Calculated properties

[PBEsol] B2 BePd: density of states within about 0.2 eV of the Fermi level = 0.404 states/eV per atom, mean Fermi velocity = 6.012 10⁵ m/s, shear modulus (Hill average) = 71.75 GPa, Young's modulus (Hill average) = 191.4 GPa, elastic constant C11 = 261.0 GPa, elastic constant C12 = 158.0 GPa
[WC] kotulskite (PdTe) (P63/mmc), +1.5% biaxial strain in the (0001) plane: density of states within about 0.2 eV of the Fermi level = 0.522 states/eV per atom, mean Fermi velocity = 5.825 10⁵ m/s
[PBEsol] MoTiSiC (P63mc): density of states within about 0.2 eV of the Fermi level = 0.381 states/eV per atom, shear modulus (Hill average) = 121.8 GPa, Young's modulus (Hill average) = 306.2 GPa, elastic constant C11 = 324.6 GPa, elastic constant C12 = 132.9 GPa, elastic constant C13 = 161.4 GPa
[r²SCAN] AuLiGe (P63/mmc): density of states within about 0.2 eV of the Fermi level = 0.275 states/eV per atom, shear modulus (Hill average) = 20.74 GPa, Young's modulus (Hill average) = 56.91 GPa, Drude plasma energy (mean over directions) = 6.709 eV, Drude plasma energy (in the basal plane) = 6.032 eV, Drude plasma energy (along c) = 7.892 eV